Stillinger-Weber (force field) run on zinc-blende GaN (space group F-43m), +2% biaxial strain in the (110) plane finished: elastic strain energy = 11.07 meV/atom, ⟨σ∥⟩ (tension positive) = 7.615 GPa
LDA run on ordered AlP₀.₄As₀.₆ (space group I4̄m2, tetragonal), (110) biaxial strain, ε∥ = +2%, ε⊥ = 0 finished: elastic strain energy = 9.220 meV/atom, ⟨σ∥⟩ (tension positive) = 3.319 GPa
PBEsol run on ZrMnCoGe (space group F-43m), +3% biaxial strain in the (001) plane, other dimensions held finished: elastic strain energy = 31.96 meV/atom, ⟨σ∥⟩ (tension positive) = 11.99 GPa
PBEsol run on Al₆P₃AsSb₂ (space group P3m1, trigonal), uniaxial strain ∥ [0001]: -0.5% finished: elastic strain energy = 0.254 meV/atom, σ (uniaxial, tension positive) = -0.644 GPa
r²SCAN run on rhombohedral LaGaO₃ (space group R3̄c, rhombohedral), uniaxial strain ∥ [11̄00]: +3.6%, transverse dimensions constant finished: elastic strain energy = 14.34 meV/atom, σ (uniaxial, tension positive) = 10.34 GPa
r²SCAN run on MgLaCuP₂ (space group P3m1, trigonal), ε_biax = -0.8% in the (112̄0) plane finished: elastic strain energy = 1.379 meV/atom, ⟨σ∥⟩ (tension positive) = -1.351 GPa
MACE-MPA-0 (machine-learned potential) run on ordered Cd₀.₂₅Zn₀.₇₅O (space group P4̄m2, tetragonal), uniaxial strain ∥ [001]: +1% finished: elastic strain energy = 0.218 meV/atom, σ (uniaxial, tension positive) = 0.529 GPa
rVV10 run on In₂GaTeSe₂ (space group P3m1, trigonal), uniaxial strain ∥ [112̄0]: +1.6%, transverse dimensions constant finished: elastic strain energy = 1.466 meV/atom, σ (uniaxial, tension positive) = 0.933 GPa
PBEsol run on LiRhS₂ (space group P3̄m1, trigonal), +3% shear deformation between [0001] and [11̄00] finished: elastic strain energy = 1.376 meV/atom, shear component of the stress tensor = 0.952 GPa
PET-OMAD-S (machine-learned potential) run on infinite-layer CaCuO₂, (100) biaxial strain, ε∥ = +3%, ε⊥ = 0 finished: elastic strain energy = 16.45 meV/atom, ⟨σ∥⟩ (tension positive) = 7.095 GPa
r²SCAN run on Ag3As11 (space group Cm), -2% biaxial strain in the (001) plane finished: elastic strain energy = 4.461 meV/atom
PET-OMAD-S (machine-learned potential) run on Cu2CdGeS2Se2 (space group Fmm2), -3.6% biaxial strain in the (001) plane finished: elastic strain energy = 13.50 meV/atom, ⟨σ∥⟩ (tension positive) = -2.946 GPa
MS-PBEl run on CuBS₂ (space group I4̄2d, tetragonal), ε_biax = +3% in the (110) plane finished: elastic strain energy = 17.84 meV/atom, ⟨σ∥⟩ (tension positive) = 6.918 GPa
PET-OMAD-S+D3(BJ) (machine-learned potential) run on BAl₄As₄Sb (space group I4̄m2, tetragonal), +1.5% shear deformation between [100] and [001] finished: elastic strain energy = 0.677 meV/atom, shear component of the stress tensor = 0.685 GPa
PBEsol run on SnGe7C2 (space group I-4m2), +2% biaxial strain in the (100) plane, other dimensions held finished: elastic strain energy = 9.301 meV/atom, ⟨σ∥⟩ (tension positive) = 3.660 GPa
MACE-MPA-0 (machine-learned potential) run on InGa5As6 (space group P31m), +3% uniaxial strain along [11-20] finished: elastic strain energy = 5.178 meV/atom, σ (uniaxial, tension positive) = 2.261 GPa
r²SCAN run on ordered Mg₀.₅Cd₀.₅S (space group P3m1, trigonal), uniaxial strain ∥ [11̄00]: -3% finished: elastic strain energy = 3.584 meV/atom, σ (uniaxial, tension positive) = -1.486 GPa
PET-OMAD-S (machine-learned potential) run on PtBiTe (space group Pmn21), +1.6% uniaxial strain along [001] finished: elastic strain energy = 1.377 meV/atom, σ (uniaxial, tension positive) = 1.130 GPa
SevenNet-0 (machine-learned potential) run on MoAs (space group P6̄m2, hexagonal), uniaxial strain ∥ [0001]: -3%, transverse dimensions constant finished: elastic strain energy = 14.04 meV/atom, σ (uniaxial, tension positive) = -9.681 GPa
r²SCAN run on ordered In₀.₂₅Ga₀.₅Al₀.₂₅P (space group P4̄2m, tetragonal), ε_biax = -0.5% in the (001) plane finished: elastic strain energy = 0.480 meV/atom, ⟨σ∥⟩ (tension positive) = -0.670 GPa
PET-OMat-S (machine-learned potential) run on Ba3Lu4O9 (space group R3), +0.75% uniaxial strain along [1-100] finished: elastic strain energy = 0.494 meV/atom, σ (uniaxial, tension positive) = 1.273 GPa
PET-MAD-S 1.6 (machine-learned potential) run on Li₄RaSb₂ (space group R3̄m, rhombohedral), ε_biax = -1% in the (0001) plane finished: elastic strain energy = 1.154 meV/atom, ⟨σ∥⟩ (tension positive) = -0.723 GPa
r²SCAN run on K₂HOCl (space group P2₁/m, monoclinic), uniaxial strain ∥ [001]: +2%, transverse dimensions constant finished: elastic strain energy = 1.023 meV/atom, σ (uniaxial, tension positive) = 0.774 GPa
PBEsol run on CdHgS2 (space group P3m1), -1.2% biaxial strain in the (0001) plane finished: elastic strain energy = 2.339 meV/atom, ⟨σ∥⟩ (tension positive) = -1.157 GPa
PET-OMAD-S (machine-learned potential) run on HfFeGa₅ (space group P4/mmm, tetragonal), uniaxial strain ∥ [100]: -3.6% finished: elastic strain energy = 10.30 meV/atom, σ (uniaxial, tension positive) = -6.163 GPa
WC run on Mg2Si (space group Fm-3m), +1% uniaxial strain along [111] finished: elastic strain energy = 0.661 meV/atom, σ (uniaxial, tension positive) = 1.034 GPa
r²SCAN run on ordered Cs₀.₂K₀.₈H (space group C2/m, monoclinic), ε_biax = -0.5% in the (001) plane finished: elastic strain energy = 0.110 meV/atom, ⟨σ∥⟩ (tension positive) = -0.146 GPa
PET-OMAD-S (machine-learned potential) run on ferroelectric orthorhombic ZrO₂, +2.4% shear deformation between [001] and [010] finished: elastic strain energy = 1.633 meV/atom, shear component of the stress tensor = 1.910 GPa
WC run on WO3 (space group P-421m), -1.5% biaxial strain in the (001) plane finished: elastic strain energy = 6.240 meV/atom, ⟨σ∥⟩ (tension positive) = -4.126 GPa
SevenNet-0 (machine-learned potential) run on Sr₆Ag₃AlSn₂ (space group C2, monoclinic), uniaxial strain ∥ [001]: +2%, transverse dimensions constant finished: elastic strain energy = 1.967 meV/atom, σ (uniaxial, tension positive) = 0.906 GPa
PET-MAD-S 1.6 (machine-learned potential) run on BaMgAlSn2 (space group I-4m2), +1.5% shear strain between [001] and [100] finished: elastic strain energy = 0.338 meV/atom, shear component of the stress tensor = 0.262 GPa
r²SCAN run on rock-salt SrS, uniaxial strain ∥ [111]: +1.6%, transverse dimensions constant finished: elastic strain energy = 1.755 meV/atom, σ (uniaxial, tension positive) = 1.411 GPa